Simulation summary

[r2SCAN+rVV10] (11-20) surface of wurtzite (P63mc) ZnO, water chemical potential of -1.0 eV referenced to the isolated H2O molecule at 0 K, most stable termination found (remark: this method missed its lab check): surface energy per unit area = 0.91 J/m2
[r2SCAN+rVV10] the (11-20) surface of wurtzite (P63mc) GaN, with water at a chemical potential of -1.0 eV from a free molecule's energy at 0 K, lowest termination found (remark: this method missed its lab check): surface energy per unit area = 0.50 J/m2